Computed values

With HSE06, we obtain for HfN4VZr2 (C2) (no spin) a V/N of 11.1 Å^3/atom.

With GGA-PBEsol, we obtain for B3N6NaPb2Sr2 (Fmmm) a V/N of 15.1 Å^3/atom.

With r²SCAN, we obtain for Cu3Ni2Zr (P6/mmm) a V/N of 13.1 Å^3/atom.

Calculations on Ga2SnTe (I-42d) with GGA-PBEsol yield a V/N of 29.6 Å^3/atom.